Within MACE-MPA-0 (machine-learned potential), Pb5SSeTe3 in R3m (remark: doubtful: it relaxed to a cell whose proportions differ from the given one's by over 8%) is found to have a formation energy of -0.31 eV/atom.